Within TASK, tetragonal antiperovskite Li2HOCl is found to have a theoretical band gap of 8.0 eV.
Within r²SCAN, neutral antisite antimony on the aluminum sublattice (Sb(Al)) (next to 4 As) in ordered AlAs0.8Sb0.2 (#44) (30-atom simulation cell) is found to have a mean outward shift of the defect site's first shell of neighbours of 0.283 Å and a largest shift of a host atom of 0.342 Å.